Simulation summary

compound; case; functional; remark; result
gas-phase reaction SiMe2(NH2)2 → SiMe(NH2)2 + Me; -; r2SCAN-D4//PBE0-D3(BJ); -; bond dissociation enthalpy at 298 K 357.1 kJ/mol
the gas-phase reaction VCl3(SH) → VCl3 + SH; -; ωB97M(2)//PBE0-D3(BJ); not checked against measurements; bond dissociation enthalpy at 298 K 248.9 kJ/mol
the gas-phase reaction AlBr3(CO) → AlBr3 + CO; -; r2SCAN-D4//PBE0-D3(BJ); this method missed its lab check; bond dissociation enthalpy at 298 K 55.0 kJ/mol
gas-phase reaction Co(iPrCp)2 → Co(iPrCp) + iPrCp; -; ωB97M(2)//PBE0-D3(BJ); "not checked against measurements; far from the other functionals; a ground state's spin is unsure"; bond dissociation enthalpy at 298 K 470.9 kJ/mol
gas-phase reaction CoI(CO)4 → Co(CO)4 + I; -; PBE0-D3(BJ); -; "bond dissociation enthalpy at 298 K 150.1 kJ/mol; reaction entropy at 298 K and 1 bar 143 J/(mol K)"
the gas-phase reaction MoO2I2 → MoOI2 + O; -; ωB97M-V//PBE0-D3(BJ); "not checked against measurements; unsure, as CCSD(T) disagrees"; "bond dissociation enthalpy at 298 K 553.7 kJ/mol; Gibbs energy of reaction at 298 K and 1 bar 506 kJ/mol; Gibbs energy of reaction at 500 K and 1 bar 475 kJ/mol; Gibbs energy of reaction at 700 K and 1 bar 443 kJ/mol"
gas-phase reaction SnMe3Cl → SnMe2Cl + Me; -; ωB97M-V//PBE0-D3(BJ); -; "bond dissociation enthalpy at 298 K 291.1 kJ/mol; Gibbs energy of reaction at 298 K and 1 bar 242 kJ/mol; Gibbs energy of reaction at 500 K and 1 bar 208 kJ/mol; Gibbs energy of reaction at 700 K and 1 bar 173 kJ/mol"
gas-phase reaction Si(nPr)(OMe)3 → Si(OMe)3 + nPr; -; ωB97M(2)//PBE0-D3(BJ); -; bond dissociation enthalpy at 298 K 396.9 kJ/mol
gas-phase reaction Zr(OMe)4(thf) → Zr(OMe)4 + THF; thf: tetrahydrofuran; PBE0-D3(BJ); not checked against measurements; "bond dissociation enthalpy at 298 K 43.7 kJ/mol; reaction entropy at 298 K and 1 bar 160 J/(mol K)"
gas-phase reaction Ru(dmp)2 → Ru(dmp) + dmp; dmp: 3-dimethylaminopropyl; ωB97M(2)//PBE0-D3(BJ); "not checked against measurements; far from the other functionals; a ground state's spin is unsure"; bond dissociation enthalpy at 298 K 413.3 kJ/mol
the gas-phase reaction AlMe2(hfac) → AlMe2 + hfac; hfac: hexafluoroacetylacetonato; ωB97M-V//PBE0-D3(BJ); not checked against measurements; "bond dissociation enthalpy at 298 K 589.5 kJ/mol; Gibbs energy of reaction at 298 K and 1 bar 525 kJ/mol; Gibbs energy of reaction at 500 K and 1 bar 480 kJ/mol; Gibbs energy of reaction at 700 K and 1 bar 436 kJ/mol"
the gas-phase reaction HfMe4 → HfMe3 + Me; -; ωB97M-V//PBE0-D3(BJ); not checked against measurements; "bond dissociation enthalpy at 298 K 344.6 kJ/mol; Gibbs energy of reaction at 298 K and 1 bar 298 kJ/mol; Gibbs energy of reaction at 500 K and 1 bar 264 kJ/mol; Gibbs energy of reaction at 700 K and 1 bar 231 kJ/mol"
gas-phase reaction MgCp(NCO) → MgCp + NCO; -; CCSD(T)//PBE0-D3(BJ); not checked against measurements; bond dissociation enthalpy at 298 K 473.3 kJ/mol
the gas-phase reaction TiCp(NEtMe)3 → TiCp(NEtMe)2 + NEtMe; -; r2SCAN-D4//PBE0-D3(BJ); not checked against measurements; bond dissociation enthalpy at 298 K 273.0 kJ/mol
gas-phase reaction PHCl2 → PCl2 + H; -; PBE0-D3(BJ); -; "bond dissociation enthalpy at 298 K 288.3 kJ/mol; reaction entropy at 298 K and 1 bar 112 J/(mol K)"
the gas-phase reaction LaF2 → LaF + F; -; r2SCAN-D4//PBE0-D3(BJ); not checked against measurements; bond dissociation enthalpy at 298 K 650.3 kJ/mol